Q: What does HSE06 give for the point defect Ir(Ga) in monoclinic IGZO (P2/m) (with its cations ordered, net spin 1 μB at charge +3 and 0 μB at charge +2) (remark: such energies were too low in their lab check)?
A: The vertical optical emission energy, conduction band to defect, charge +3 before capture is 2.11 eV and the vertical valence-band-to-defect transition energy, initial charge +3 is 0.91 eV.

Q: What does rev-vdW-DF2 give for BH on W(110)?
A: The shortest B–W bond length between adsorbate and surface is 2.18 angstrom and the d_B–H of the adsorbed species is 1.21 angstrom.

Q: What does optB88-vdW//rev-vdW-DF2 give for the (110) surface of HfSi (Pnma) (outer planes as cut: Hf/Si/Si/Hf at depths of 0.0/0.4/0.7/1.2 Å, axes: 6.9 × 3.8 × 5.2 Å) (remark: not checked against measurements)?
A: The surface energy σ is 1.88 J/m^2.

Q: What does GGA-PBEsol give for Mn migration by the interstitial mechanism in HfO2 (Pca21) (path: the lowest for long-range travel along one line, charge 0) (remark: a change of spin could lower the barrier; not checked against measurements)?
A: The migration energy barrier is 2.54 eV.